{"compound": "Cd₂HgO₃ (010) surface", "space_group": "Imm2, no. 44", "system": "5.4 Å thick film", "method": "DFT-PBEsol", "calculated E_g (direct) [eV]": 0.428}
{"compound": "CdAt₂", "space_group": "P3̄m1, no. 164", "system": "sheet, 2 layers thick", "method": "HSE06+D3", "calculated E_g (direct) [eV]": 2.560}
{"compound": "Cu₂HfS₃", "space_group": "P2₁/m, no. 11", "method": "optB88-vdW", "calculated E_g (direct) [eV]": 0.678}
{"compound": "In2PAs", "space_group": "Pmn21", "system": "(110) surface, 8.2 Å film", "method": "DFT-PBEsol", "calculated E_g (direct) [eV]": 0.876}
{"compound": "tristrontium aluminate (101) surface", "space_group": "I4/mmm, no. 139", "system": "3.7 Å thick film", "method": "TASK", "calculated E_g (direct) [eV]": 4.701, "measured": "bulk Sr3Al2O6 (Pa-3): band gap = 6.3 eV"}
{"compound": "Cu₂HfSe₃", "space_group": "P2₁/m, no. 11", "system": "sheet, 1-layer slab", "method": "HISS+SOC", "calculated E_g (direct) [eV]": 1.439, "hole conductivity effective mass (directional harmonic mean) [m_e]": 0.497}
{"compound": "ScBr3", "space_group": "R-3", "system": "sheet, 2 layers", "method": "HSE12", "calculated E_g (direct) [eV]": 4.859, "measured": "bulk ScBr3 (R-3): optical gap = 3.5 eV (p to d band edge, approximate, optical absorption)"}
{"compound": "HfZr₂S₃Se₃", "space_group": "Cm, no. 8", "system": "sheet, 1-layer slab", "method": "TASK", "calculated E_g (direct) [eV]": 1.654}
{"compound": "Ga4GeSb2Te", "space_group": "I-42m", "system": "(100) surface, 15.1 Å film", "method": "DFT-HSE06", "calculated E_g (direct) [eV]": 0.775}
{"compound": "Ca₂Zr₃O₈ (100) surface", "space_group": "C2/m, no. 12", "system": "10.5 Å thick film", "method": "DFT-PBEsol", "calculated E_g (direct) [eV]": 3.842}
{"compound": "Sr₂ZnPAs (110) surface", "space_group": "Cmc2₁, no. 36", "system": "4.1 Å thick film", "method": "DFT-HSE06", "calculated E_g (direct) [eV]": 1.653}
{"compound": "Sr₈N₄O", "space_group": "F4̄3m, no. 216", "method": "HISS+SOC", "calculated E_g (direct) [eV]": 1.129, "hole conductivity effective mass (directional harmonic mean) [m_e]": 0.772}
{"compound": "HgGa₄As₄S (112̄0) surface", "space_group": "R3m, no. 160", "system": "4.0 Å thick film", "method": "DFT-HSE06", "remark": "doubtful: the cells may differ in a second way, such as a distortion that only some of them made, so their differences needn't come from the stated change", "calculated E_g (direct) [eV]": 2.319}
{"compound": "thallium gallium diselenide (100) surface", "space_group": "I4/mcm, no. 140", "system": "4.0 Å thick film", "method": "DFT-HSE06", "calculated E_g (direct) [eV]": 1.462}
{"compound": "NaYTl2Cl6", "space_group": "R-3", "method": "DFT-HSE06", "calculated E_g (direct) [eV]": 5.318}
{"compound": "ZrTiI4", "space_group": "Cm", "method": "r2SCAN+D3(BJ)", "remark": "doubtful: the gap is so narrow that the bands may be crossed or inverted", "calculated E_g (direct) [eV]": 0.304}
{"compound": "Mo5S6Se4", "space_group": "Cm", "system": "sheet, 2 layers", "method": "vdW-DF3-opt1", "calculated E_g (direct) [eV]": 1.494}
{"compound": "Cd₃STe₂ (112̄0) surface", "space_group": "P3m1, no. 156", "system": "11.1 Å thick film", "method": "DFT-HSE06", "calculated E_g (direct) [eV]": 2.009}
{"compound": "PH4I", "space_group": "P4/nmm", "system": "sheet, 2 layers", "method": "r2SCAN+D4", "calculated E_g (direct) [eV]": 3.660}
{"compound": "K₄HgP₂", "space_group": "R3̄m, no. 166", "method": "PBE0@PBE", "calculated E_g (direct) [eV]": 2.335}
{"compound": "MgPbSSe (112̄0) surface", "space_group": "P6̄m2, no. 187", "system": "3.9 Å thick film", "method": "HSE06@PBE", "calculated E_g (direct) [eV]": 2.754}
{"compound": "ordered Zr₀.₇₅Ti₀.₂₅S₂", "space_group": "R3̄m, no. 166", "system": "sheet, 2 layers thick", "method": "HSE12s", "calculated E_g (direct) [eV]": 1.485}
{"compound": "rubidium tin trichloride (010) surface", "space_group": "Amm2, no. 38", "system": "7.6 Å thick film", "method": "HISS", "remark": "doubtful: the cells may differ in a second way, such as a distortion that only some of them made, so their differences needn't come from the stated change", "calculated E_g (direct) [eV]": 3.962}
{"compound": "ordered SnS₀.₂Te₀.₈ (112̄0) surface", "space_group": "R3̄m, no. 166", "system": "4.4 Å thick film", "method": "DFT-PBEsol", "calculated E_g (direct) [eV]": 0.932}